## diamond NV⁻ colour centre with silicon in three cap positions
VASP (PBE) results
zero-field splitting D: 2555 MHz
rhombic splitting E: 1.16 MHz
contact coupling a of ¹³C at C1: 81.8 MHz
dipolar coupling b of ¹³C at C1: 26.4 MHz

## Pt/Ru(0001) at −2% strain, 285 °C
RPBE harmonic vibrations results
M-CO stretch of atop CO: 448 cm⁻¹

## Pd5Hf3Na (I4mm, no. 107)
r2SCAN+rVV10 results
formation energy: -0.6 eV per atom

## LiBiO3 (lithium bismuthate) (C2/m, no. 12)
r2SCAN+rVV10 results
density: 6.96 g/cm³
cohesive energy: 3.91 eV/atom